Simulation summary

| Formula | Method | Remark | log10(k∞,max/s⁻¹) at 200 °C | log10(k∞,max/s⁻¹) at 300 °C | log10(k∞,max/s⁻¹) at 400 °C |
|---|---|---|---|---|---|
| gas-phase reaction [LaPh3]2 → 2 LaPh3 | a collision-limit estimate on r2SCAN-D4//PBE0-D3(BJ) | not checked against measurements | -4.7 | 0.1 | 3.4 |